compound  space group  case  method  calculated band gap Eg [eV]  experimental value
Y3Sb2Te  P-3m1  -  HSE06 hybrid DFT  0.00  -
Ag3Y2Ba(110) surface  P4/mmm  5.2 Å thick  HSE06 hybrid DFT  0.00  -
Al8N2P4SbAs  Fmm2  -  HSE06 hybrid DFT  0.82  -
Rb2AcOsO6  Fm-3m  (110) surface, 6.1 Å film  HSE06 hybrid DFT  0.00  -
Ga6P2As3Sb  Cm  (010) surface, 17.9 Å film  HSE06 hybrid DFT  1.54  -
SnInZn2Ba(100) surface  P4/nmm  9.3 Å thick  HSE06 hybrid DFT  0.00  -
Ga4Ni3Sr3(11-20) surface  R3m  10.3 Å thick  HSE06 hybrid DFT  0.00  -
AlAgLa4(110) surface  P4/mmm  8.2 Å thick  vdW-DF-cx  0.00  -
Fe3Ni8  C2/m  (110) surface, 9.5 Å film  HSE06 hybrid DFT  0.00  -
Ni3Sn2Sb  Cmcm  (100) surface, 5.9 Å film  HSE06 hybrid DFT  0.00  -
Ir2HfSc(100) surface  I4/mmm  6.6 Å thick  DFT (PBEsol)  0.00  -
RuNiIr6  Cmmm  -  N12  0.00  -
PtYP(11-20) surface  P-6m2  8.2 Å thick  DFT (PBEsol)  0.00  -
Ga4Rh5Fe(110) surface  P4/mmm  6.3 Å thick  HSE06 hybrid DFT  0.00  -
TlSe-type InGaSe2  I4/mcm  (100) surface, 4.1 Å film  HISS  0.52  -
BiAuPd4Mg2(11-20) surface  R-3m  9.1 Å thick  HSE06 hybrid DFT  0.00  -
GaSc4N5(010) surface  Immm  8.9 Å thick  optPBE-vdW  0.62  -
Zr8N2O3  C2/m  -  HSE03  0.00  -
La7NdRh2Ag6  Fmm2  -  LDA+U  0.00  -
AgLuCs2F6(110) surface  Fm-3m  9.7 Å thick  N12-SX  3.85  -
PdBaO3(10-10) surface  P63mc  19.6 Å thick  HSE06 hybrid DFT  3.27  -
Ag2Sc6Cd3Mg  I4mm  -  DFT (PBEsol)  0.00  -
AlTa2(101) surface  I4/mcm  9.9 Å thick  r2SCAN meta-GGA  0.00  bulk AlTa2 (P42/mnm): band gap = 0 eV (metallic, no gap)
Al2ZnSeTe3  P1  -  HSEsol  2.39  -
Ge3SeTe2(11-20) surface  P3m1  6.1 Å thick  GW (G0W0 from r2SCAN)  1.54  -
PtIrGeSi3  Cm  -  SOGGA  0.00  -
Ti2As  I4/mmm  -  DFT-LDA  0.00  -
NiHf2Si2(100) surface  P4/mbm  12.3 Å thick  mBEEF  0.00  -
Zn3ZrY2(10-10) surface  P-3m1  8.4 Å thick  HSE06 hybrid DFT  0.00  -
TiTaCu  P4/nmm  (100) surface, 9.5 Å film  r2SCAN meta-GGA  0.00  -
ZnRh5  -  (101)-oriented slab, thickness ≈ 10 Å, indexed as {331} in the underlying cubic cell, Ir substituted for the outermost Rh  DFT (PBEsol)  0.00  -
Al5Zn2Ba(100) surface  Immm  10.6 Å thick  HSE06 hybrid DFT  0.00  -